| formula | space group | system | functional | remark | result |
|---|---|---|---|---|---|
| SnGeSSe3 | Pm | sheet, 2 layers | rev-vdW-DF2 | doubtful | electron affinity 5.76 eV |
| Ge2Si | Pmn21 | (100) surface, 3.9 Å film, hydrogen-capped | rev-vdW-DF2 | - | electron affinity 2.91 eV |
| In4Te2SeS | No. 8 | freestanding sheet, 2 layers | r2SCAN+D3(BJ) | - | mean electron effective mass 0.19 electron masses |
| Al2Ga2InAsSb4 | No. 5 | - | PBE0@PBE | - | theoretical band gap 1.50 eV |